{"compound": "interstitial O atom close to the interface between SiO₂ and 4H-SiC(11̄00)", "system": "0.0 Å into the 4H-SiC from interface 2, bonded to 2 Si at charge +1, bonded to 2 Si at charge -2", "method": "TASK", "remark": "one site in one model; a metastable level in HSE06; its rebonding leaves an atom further out short of a bond; the defect moves or rebonds away from this site; its depth differs with its charge; the same calculation in HSE06 missed its lab check", "transition level above valence band of 4H-SiC (0/-1) [eV]": 2.95, "transition level above valence band of 4H-SiC (-1/-2) [eV]": 1.55}
{"compound": "interstitial C atom close to the interface between Al₂O₃ and 4H-SiC(0001)", "system": "1.0 Å into the amorphous Al2O3 from interface 1, the Si face, (0001), of 4H-SiC against Al2O3, bonded to 1 O + 1 Si at charge +2, bonded to 1 Al + 1 H + 1 O + 1 Si at charge -2", "method": "HSE", "remark": "one site in one model; includes a wider rearrangement of the stack; the defect moves or rebonds away from this site; this method missed its lab check", "transition level above valence band of 4H-SiC (0/-1) [eV]": 2.10, "transition level below conduction band of 4H-SiC (0/-1) [eV]": 1.04, "transition level above valence band of amorphous Al2O3 (0/-1) [eV]": 3.81, "transition level below conduction band of amorphous Al2O3 (0/-1) [eV]": 1.63}